DFT results

formula & symmetry & method & calculated E$_{gap}$ [eV] \\
\hline
CaSb$_2$Te$_4$ & #166 & hybrid DFT (HSE06) & 1.1 \\